[DFT-PBEsol] La₃Ga₂Ge₄ (space group C2/m): Debye characteristic temperature from elastic data = 245.3 K
[BLYP] Ge5Si (space group P21), (100) surface, 11.8 Å film, hydrogen-capped (remark: doubtful: it includes the strain energy of another functional's geometry): surface energy referenced to the bulk and molecular H₂ = 0.184 J/m²
[hybrid DFT (HSE06)] LaNiCu₂ (space group R3m), neutral V_Cu defect (10-fold site), 32-atom cell, chemical potentials of the pure elements (remark: doubtful: it includes the strain energy of another functional's geometry): formation enthalpy = 0.6 eV
[DFT-PBEsol] Zr₂InAl (space group P4/mmm): B_0 = 107 GPa